DFT results

Within rev-vdW-DF2, the reaction Ni(CH2CHCH2)(Cp)* → Ni(CH2CHCH2)* + (Cp)* on Ni-terminated δ-Ni2Si(100) (axes b < a < c) precovered with 4.8 I per nm² (1.05 nm² cell) (remark: the layer rearranges into a higher form than its reference, and a lower one may exist) is found to have a length of the breaking Ni-C bond in the transition state of 2.59 angstrom, a magnitude of the TS imaginary frequency with the slab atoms held fixed of 42 cm^-1, a q$_{Bader}$(ads) at the TS of -0.34 e and a change in forward activation energy on including zero-point energy of -0.08 eV.